Within LAK ΔSCF on r2SCAN geometries, an O atom (neighbours Ga at 1.91 Å (which has 4 O), Zn at 2.06 Å (3 O), Ga at 2.08 Å (5 O), In at 2.16 Å (5 O); 2.48 Å from the defect) at interstitial H (charge -1; as H on metal; nearest metals Zn at 1.6 Å, Ga at 1.8 Å, Ga at 2.4 Å, Ga at 2.8 Å and Ga at 2.9 Å) in a-In–Ga–Zn–O with cation ratio In:Ga:Zn = 1:4:1 (remark: not checked against measurements; a learned potential made the glass; usually not the lowest form at this charge; includes a lasting rearrangement of the glass; without the cell's charged background, about 0.2 eV higher per unit of positive charge) is found to have an O 1s binding energy relative to the average for oxygen in the defect-free film of -0.03 eV.

An O atom (in Cl2OV; bonded to V; accepting an H bond from O) of the adsorbed product of the step O-H* + VOCl3 → O-VOCl2* + HCl on hydroxyl-covered (0001) face of alpha-Al2O3 bearing 15.3 bridged OH groups per square nanometre (adsorbed at an areal density of 0.73/nm²) was studied in r2SCAN ΔSCF on r2SCAN+rVV10 geometries (remark: not checked against measurements; the product may have lower forms; less sure, as electrons probably drifted into a level that the hole pulls down), where its O 1s BE shift (reference: O attached to V in VOCl3 vapor) equals -3.51 eV and its final-state relaxation contribution to the O 1s chemical shift from oxygen bonded to vanadium in the free VOCl3 molecule equals -1.24 eV.